Computed values

Ga7AsSb6 in R3m, Se substituting for Sb (site 2 of 6), 5.56% Se by DFT-PBE => density of states within about 0.4 eV of the Fermi level 0.092 states/eV per atom
Si1 Sn1 in I4̄m2 by r2SCAN+D3(BJ) => density of states within about 0.4 eV of the Fermi level 0.084 states/eV per atom
Cu1 Si2 Zr1 in P4/nmm, indium substitutional on silicon (8-fold site), 1-in-16 replacement by DFT-PBEsol => density of states within about 0.4 eV of the Fermi level 0.369 states/eV per atom
Hf2SSe2Te in P3m1, neutral Se vacancy (site 1 of 2), 24-atom cell by r2SCAN+D3(BJ) (remark: doubtful) => density of states within about 0.4 eV of the Fermi level 0.304 states/eV per atom
Al3 Au1 Co2 Cu1 In3 in Pm by DFT (LDA) => density of states within about 0.4 eV of the Fermi level 0.383 states/eV per atom
Cu2SnBi in P-6m2 by AM05 (remark: doubtful) => density of states within about 0.4 eV of the Fermi level 0.384 states/eV per atom
Ir1 Ni1 Pd1 Ru1 Si8 in P2/m by LAK => density of states within about 0.4 eV of the Fermi level 0.255 states/eV per atom
VSe2 in P-3m1, neutral B interstitial, under +1.5% of biaxial strain in the (0001) plane, 24-atom cell by DFT (LDA) => density of states within about 0.4 eV of the Fermi level 0.650 states/eV per atom, net spin moment of the cell 0.000 μB, largest spin moment on one atom 0.000 μB
Ge2 Si6 Ta2 V1 W1 in I4mm by DFT (LDA) => density of states within about 0.4 eV of the Fermi level 0.295 states/eV per atom
RhO2 in P42/mnm, neutral B interstitial, 24-atom cell by DFT-PBEsol (remark: doubtful: the average over energy may be far from the value at the Fermi level itself, and can even change the other way) => density of states within about 0.4 eV of the Fermi level 0.481 states/eV per atom
S2 Ta1, 2D sheet by DFT-PBEsol (remark: doubtful) => density of states within about 0.4 eV of the Fermi level 0.606 states/eV per atom
InGaSbAs in R3m, Sn substituting for In, 1 in 7 by DFT-r2SCAN (remark: doubtful) => density of states within about 0.4 eV of the Fermi level 0.154 states/eV per atom
C2 Nb2 Si3 Ta3 in Imm2 by DFT-r2SCAN => density of states within about 0.4 eV of the Fermi level 0.603 states/eV per atom
ζ′-Au₅Sn, aluminum substitutional on tin, 1-in-4 replacement by DFT (LDA) => density of states within about 0.4 eV of the Fermi level 0.301 states/eV per atom
CoCu2Al3 in P4/mmm, neutral Cu vacancy, 24-atom cell by DFT-PBE => density of states within about 0.4 eV of the Fermi level 0.301 states/eV per atom, spin polarisation near the Fermi level 1.07 %, net spin moment of the cell 2.335 μB, largest spin moment on one atom 0.637 μB
Sr2ZrRuO6 in I4/m by DFT-PBEsol => density of states within about 0.4 eV of the Fermi level 0.294 states/eV per atom, spin polarisation near the Fermi level -65.63 %, largest spin moment on one atom 1.388 μB